Q: What does DFT-LDA give for Heusler LiAg2Sn [No. 225]?
A: The density of electronic states g(E) within roughly 0.2 eV on either side of the Fermi level is 0.222 states/eV per atom and the average Fermi velocity is 12.47 10⁵ m/s.

Task: estimate the LAK result for Fe2CoCu [No. 10].
Answer: density of electronic states g(E) within roughly 0.2 eV on either side of the Fermi level 0.633 states/eV per atom, average Fermi velocity 3.889 10⁵ m/s, near-EF spin polarization -63.17 % and maximum site-projected spin moment 2.950 μ_B

Task: estimate the GGA-PBE result for PdNi3Si4 [No. 6].
Answer: density of electronic states g(E) within roughly 0.2 eV on either side of the Fermi level 0.260 states/eV per atom

Task: estimate the GGA-PBEsol result for FeMn3Zn4 [No. 123].
Answer: density of electronic states g(E) within roughly 0.2 eV on either side of the Fermi level 0.629 states/eV per atom, near-EF spin polarization -32.44 % and maximum site-projected spin moment 2.703 μ_B

Q: What does r²SCAN give for CdGa2As2 [Cmmm] (at 6 GPa) (remark: doubtful)?
A: The density of electronic states g(E) within roughly 0.2 eV on either side of the Fermi level is 0.349 states/eV per atom.

Task: estimate the rev-vdW-DF2 result for Sn2GePb [No. 156] (uniaxial strain ∥ [0001]: -3%, transverse dimensions constant).
Answer: density of electronic states g(E) within roughly 0.2 eV on either side of the Fermi level 0.184 states/eV per atom, average Fermi velocity 3.786 10⁵ m/s and uniaxial stress (tension positive) -2.195 GPa

Task: estimate the rSCAN result for MoPAs [No. 8] (uniaxial strain ε = +1.6% along [100]).
Answer: density of electronic states g(E) within roughly 0.2 eV on either side of the Fermi level 0.278 states/eV per atom

Q: What does GGA-PBE give for FePtPdNi [Pmmm] (-1.2% biaxial strain in the (010) plane)?
A: The density of electronic states g(E) within roughly 0.2 eV on either side of the Fermi level is 0.849 states/eV per atom, the average Fermi velocity is 3.228 10⁵ m/s, the near-EF spin polarization is -55.32 %, the maximum site-projected spin moment is 3.144 μ_B, the ΔE vs. the undeformed cell is 3.357 meV atom⁻¹ and the average in-plane stress (tensile positive) is -3.243 GPa.

Q: What does GGA-PBEsol give for rock-salt LaP [No. 225] (ε_biax = -1.5% in the (001) plane) (remark: doubtful)?
A: The density of electronic states g(E) within roughly 0.2 eV on either side of the Fermi level is 0.123 states/eV per atom.

Task: estimate the GGA-PBEsol result for AgIn [P4/mmm] (+1% biaxial strain in the (110) plane).
Answer: density of electronic states g(E) within roughly 0.2 eV on either side of the Fermi level 0.333 states/eV per atom, average Fermi velocity 12.40 10⁵ m/s, ΔE vs. the undeformed cell 0.769 meV atom⁻¹ and average in-plane stress (tensile positive) 0.771 GPa

Q: What does GGA-PBEsol give for LaNi2PbSi [I4mm]?
A: The density of electronic states g(E) within roughly 0.2 eV on either side of the Fermi level is 0.780 states/eV per atom.

Q: What does GGA-PBEsol give for stannite-type Cu2MnSnSe4?
A: The density of electronic states g(E) within roughly 0.2 eV on either side of the Fermi level is 0.212 states/eV per atom, the near-EF spin polarization is 9.76 % and the maximum site-projected spin moment is 3.910 μ_B.

Q: What does GGA-PBE give for Mn3Fe3Ge2 [P-6m2]?
A: The density of electronic states g(E) within roughly 0.2 eV on either side of the Fermi level is 0.751 states/eV per atom, the near-EF spin polarization is 19.74 % and the maximum site-projected spin moment is 1.880 μ_B.

Q: What does GGA-PBEsol give for B2 NiAl [Pm-3m]?
A: The density of electronic states g(E) within roughly 0.2 eV on either side of the Fermi level is 0.410 states/eV per atom, the Voigt–Reuss–Hill shear modulus is 79.47 GPa, the modulus of elasticity (Hill average) is 206.9 GPa, the c11 is 225.1 GPa, the c12 is 148.2 GPa and the c44 is 128.6 GPa.
In experiments on NiAl (Pm-3m), the shear modulus is 71.5 GPa (B2, 298 K), the Young's modulus is 184 GPa (293 K), the C11 is 204.6 GPa (single crystal), the C12 is 143 GPa (B2, single crystal, 298 K) and the C44 is 116.8 GPa (single crystal).

Q: What does GGA-PBEsol give for GeNbCSn [No. 156]?
A: The density of electronic states g(E) within roughly 0.2 eV on either side of the Fermi level is 0.650 states/eV per atom.

Q: What does RPBE give for Zr2Nb3C2N3 [No. 107] (ε_biax = -1.5% in the (100) plane)?
A: The density of electronic states g(E) within roughly 0.2 eV on either side of the Fermi level is 0.384 states/eV per atom.